Calculated properties

Task: estimate the hybrid DFT (HSE06) result for GaAlB2P4 in Amm2 (on the lattice of GaAlB2As4).
Answer: lowest optical-branch frequency at the BZ center (negative for an imaginary mode) 120.4 1/cm

Task: estimate the HSE03 result for W2AuPd3 in Pmm2 (uniaxial strain ε = +2.4% along [001]).
Answer: cell volume per atom 15.3 A^3/atom